DFT results

SiH₂Cl₂ adsorbed on a clean amorphous Al₂O₃ surface, coverage 0.90 per nm², intact by r²SCAN+rVV10 (remark: one small patch, and a learned potential made the glass; at best metastable, as a reacted form is lower in r2SCAN+rVV10) => surface deformation energy 0.15 eV, energy cost of distorting the adsorbate from its free geometry to its adsorbed geometry 0.07 eV, interaction energy between the deformed adsorbate and the deformed surface -0.87 eV, E_ads,nl (nonlocal dispersion part of the adsorption energy) -0.21 eV, ΔE_ZPE on adsorption 0.02 eV, highest adsorbate harmonic frequency 2329 1/cm
NF₃ on p(2×1)-O/W(110), 0.5 ML O in threefold hollows, coverage 0.88 per nm², intact by r²SCAN+rVV10 (remark: at best metastable, as a reacted form is lower in r2SCAN+rVV10) => surface deformation energy 0.03 eV, energy cost of distorting the adsorbate from its free geometry to its adsorbed geometry 0.01 eV, interaction energy between the deformed adsorbate and the deformed surface -0.33 eV, E_ads,nl (nonlocal dispersion part of the adsorption energy) -0.24 eV, ΔE_ZPE on adsorption 0.02 eV, highest adsorbate harmonic frequency 1016 1/cm
OH adsorbed on the clean IrO₂(110) surface, coverage 0.83 per nm², intact by r²SCAN+rVV10 (remark: the program warned about an electronic state; the thin slab distorts) => surface deformation energy 0.22 eV, energy cost of distorting the adsorbate from its free geometry to its adsorbed geometry 0.00 eV, interaction energy between the deformed adsorbate and the deformed surface -3.69 eV, E_ads,nl (nonlocal dispersion part of the adsorption energy) -0.13 eV, ΔE_ZPE on adsorption 0.14 eV, highest adsorbate harmonic frequency 3645 1/cm
InMe3 adsorbed on bare monoclinic WO3(001), coverage 0.92 per nm², intact by r²SCAN+rVV10 (remark: partly dissociated, with a bond stretched by over 18%; at best metastable, as a reacted form is lower in r2SCAN+rVV10) => surface deformation energy 0.92 eV, energy cost of distorting the adsorbate from its free geometry to its adsorbed geometry 2.07 eV, interaction energy between the deformed adsorbate and the deformed surface -4.08 eV, E_ads,nl (nonlocal dispersion part of the adsorption energy) -0.47 eV
SiMe3Cl adsorbed on bare amorphous HfO2, coverage 0.84 per nm², intact by r²SCAN+rVV10 (remark: one small patch, and a learned potential made the glass; at best metastable, as a reacted form is lower in r2SCAN+rVV10) => surface deformation energy 0.15 eV, energy cost of distorting the adsorbate from its free geometry to its adsorbed geometry 0.14 eV, interaction energy between the deformed adsorbate and the deformed surface -1.37 eV, E_ads,nl (nonlocal dispersion part of the adsorption energy) -0.38 eV
Zr(NEtMe)4 adsorbed on Ge(100)-(2×1), with one OH and one H on each dimer, and every OH on the same side of the row, coverage 0.39 per nm², intact by r²SCAN+rVV10 (remark: at best metastable, as a reacted form is lower in r2SCAN+rVV10) => surface deformation energy 0.18 eV, energy cost of distorting the adsorbate from its free geometry to its adsorbed geometry 0.63 eV, interaction energy between the deformed adsorbate and the deformed surface -2.12 eV, E_ads,nl (nonlocal dispersion part of the adsorption energy) -0.76 eV
H₂ on an isolated monolayer of WS₂, coverage 0.72 per nm², intact by r²SCAN+rVV10 => surface deformation energy 0.00 eV, energy cost of distorting the adsorbate from its free geometry to its adsorbed geometry 0.00 eV, interaction energy between the deformed adsorbate and the deformed surface -0.03 eV, E_ads,nl (nonlocal dispersion part of the adsorption energy) -0.03 eV, ΔE_ZPE on adsorption 0.02 eV, highest adsorbate harmonic frequency 4407 1/cm
Hf(NMe2)4 adsorbed on AlN(10-10), with one F on each top Al and one H on each top N, coverage 1.08 per nm², intact by r²SCAN+rVV10 => surface deformation energy 1.64 eV, energy cost of distorting the adsorbate from its free geometry to its adsorbed geometry 1.67 eV, interaction energy between the deformed adsorbate and the deformed surface -4.29 eV, E_ads,nl (nonlocal dispersion part of the adsorption energy) -1.02 eV
adsorption of BF₃ on fluorinated anatase TiO₂(101) bearing 5.2 terminal and 5.2 bridging F per nm², coverage 0.86 per nm², intact by r²SCAN+rVV10 => surface deformation energy 0.01 eV, energy cost of distorting the adsorbate from its free geometry to its adsorbed geometry 0.01 eV, interaction energy between the deformed adsorbate and the deformed surface -0.32 eV, E_ads,nl (nonlocal dispersion part of the adsorption energy) -0.15 eV, ΔE_ZPE on adsorption 0.02 eV, highest adsorbate harmonic frequency 1467 1/cm
NH₂ adsorbed on hydroxylated monoclinic ZrO₂(001) with 7.5 × 10¹⁴ bridging OH per cm², coverage 0.93 per nm², intact by r²SCAN+rVV10 => surface deformation energy 0.29 eV, energy cost of distorting the adsorbate from its free geometry to its adsorbed geometry 0.03 eV, interaction energy between the deformed adsorbate and the deformed surface -1.33 eV, E_ads,nl (nonlocal dispersion part of the adsorption energy) -0.16 eV, ΔE_ZPE on adsorption 0.14 eV, highest adsorbate harmonic frequency 3537 1/cm
ZnEt2 adsorbed on 4H-SiC(000-1), with one H on each top C atom, coverage 1.02 per nm², intact by r²SCAN+rVV10 => surface deformation energy 0.00 eV, energy cost of distorting the adsorbate from its free geometry to its adsorbed geometry 0.01 eV, interaction energy between the deformed adsorbate and the deformed surface -0.48 eV, E_ads,nl (nonlocal dispersion part of the adsorption energy) -0.35 eV
hexafluoroacetylacetone (enol) adsorbed on GaN(0001), with OH on three in four of the top Ga atoms and H2O on the rest, coverage 0.95 per nm², intact by r²SCAN+rVV10 (remark: the slab has an unscreened polarization field; the surface is metastable, as it has a lower form; at best metastable, as a reacted form is lower in r2SCAN+rVV10) => surface deformation energy 0.25 eV, energy cost of distorting the adsorbate from its free geometry to its adsorbed geometry 0.71 eV, interaction energy between the deformed adsorbate and the deformed surface -1.75 eV, E_ads,nl (nonlocal dispersion part of the adsorption energy) -0.45 eV
GeH₄/Si₀.₅Ge₀.₅(100) with OH bonded to the dimer Si and H bonded to the dimer Ge, alternating from side to side along the row, coverage 0.82 per nm², intact by r²SCAN+rVV10 (remark: one random arrangement of the alloy) => surface deformation energy 0.01 eV, energy cost of distorting the adsorbate from its free geometry to its adsorbed geometry 0.01 eV, interaction energy between the deformed adsorbate and the deformed surface -0.29 eV, E_ads,nl (nonlocal dispersion part of the adsorption energy) -0.16 eV, ΔE_ZPE on adsorption 0.04 eV, highest adsorbate harmonic frequency 2181 1/cm
W(NtBu)2(NMe2)2 adsorbed on fluorinated bixbyite Y2O3(111), with 3.1 bridging F per nm², coverage 0.52 per nm², intact by r²SCAN+rVV10 => surface deformation energy 0.68 eV, energy cost of distorting the adsorbate from its free geometry to its adsorbed geometry 1.91 eV, interaction energy between the deformed adsorbate and the deformed surface -4.88 eV, E_ads,nl (nonlocal dispersion part of the adsorption energy) -1.12 eV